Simulation summary

pristine copper (111) substrate, surface Cu atom (bonded to 9 Cu, and to Hf of the adsorbate; 0.2 Å below the adsorbate-free surface's top heavy atom) beside intact adsorbed HfCl4, θ = 1.14 nm⁻² by RPBE ΔSCF on r2SCAN+rVV10 geometries (remark: its lab check passed, but had no case like this) → Fermi-referenced Cu 2p3/2 XPS binding energy calibrated to a single measured peak 933.22 eV, copper 2p3/2 core-electron binding energy shift (ΔCEBE) from the same level in the substrate 0.41 eV